First-principles data

PBE run on ZrAu2Zn (space group Fm-3m) finished: mass density = 12.57 g/cm3, decomposition energy (negative if stable) = -15 meV atom⁻¹, energy of cohesion = 3.84 eV atom⁻¹, DOS at EF = 0.41 per eV per atom
r²SCAN+rVV10 run on cubic K3Sb (space group Fm-3m) finished: mass density = 2.70 g/cm3, decomposition energy (negative if stable) = -65 meV atom⁻¹, energy of cohesion = 1.94 eV atom⁻¹ [experiment: density 2.59 g/cm³ (cubic, BiF3 type, X-ray density)]
rev-vdW-DF2 run on TaNbC (space group P3m1) finished: mass density = 11.38 g/cm3, decomposition energy (negative if stable) = 5 meV atom⁻¹, DOS at EF = 0.24 per eV per atom
r²SCAN+rVV10 run on RbLiMnTe2 (space group I-4m2) finished: mass density = 4.44 g/cm3, decomposition energy (negative if stable) = -24 meV atom⁻¹, energy of cohesion = 3.24 eV atom⁻¹
PBE run on Na2MgSiO4 (space group Pc) finished: mass density = 2.58 g/cm3, decomposition energy (negative if stable) = -21 meV atom⁻¹, energy of cohesion = 5.04 eV atom⁻¹
PBE run on Ni2Mn5O12 (space group P-1) finished: mass density = 5.06 g/cm3, decomposition energy (negative if stable) = 38 meV atom⁻¹, energy of cohesion = 4.97 eV atom⁻¹
r2SCAN run on NH4SnI3 (space group R3m) finished: mass density = 3.43 g/cm3, decomposition energy (negative if stable) = 32 meV atom⁻¹, energy of cohesion = 2.82 eV atom⁻¹
r²SCAN+D3 run on NbNBr (space group Pmmn) finished: mass density = 5.37 g/cm3, decomposition energy (negative if stable) = 37 meV atom⁻¹, DOS at EF = 0.23 per eV per atom
r²SCAN+rVV10 run on BaMnSn (space group P4/nmm) finished: mass density = 5.63 g/cm3, decomposition energy (negative if stable) = 31 meV atom⁻¹, energy of cohesion = 3.60 eV atom⁻¹, DOS at EF = 0.09 per eV per atom
r²SCAN+rVV10 run on Tl3Y2Br9 (space group P-3m1) finished: mass density = 5.25 g/cm3, decomposition energy (negative if stable) = 79 meV atom⁻¹, energy of cohesion = 3.66 eV atom⁻¹
r2SCAN run on Sr2NI (space group R-3m) finished: mass density = 4.85 g/cm3, decomposition energy (negative if stable) = -68 meV atom⁻¹, energy of cohesion = 3.71 eV atom⁻¹
PBE run on SrRhAl4Si2 (space group P4/mmm), no spin finished: mass density = 3.95 g/cm3, energy of cohesion = 4.30 eV atom⁻¹, DOS at EF = 0.21 per eV per atom
r²SCAN+rVV10 run on Cs3As7 (space group P21/m), no spin finished: mass density = 4.07 g/cm3, energy of cohesion = 2.84 eV atom⁻¹
PBE run on Tl2AlF5 (space group Cmcm) finished: mass density = 5.69 g/cm3, decomposition energy (negative if stable) = -14 meV atom⁻¹, energy of cohesion = 4.34 eV atom⁻¹
r2SCAN run on β-BaZn2As2 (space group I4/mmm) finished: mass density = 6.02 g/cm3, decomposition energy (negative if stable) = 28 meV atom⁻¹, energy of cohesion = 2.96 eV atom⁻¹, DOS at EF = 0.01 per eV per atom
r²SCAN+rVV10 run on Cs3AsCl6 (space group Fm-3m) finished: mass density = 3.16 g/cm3, decomposition energy (negative if stable) = 91 meV atom⁻¹, energy of cohesion = 3.06 eV atom⁻¹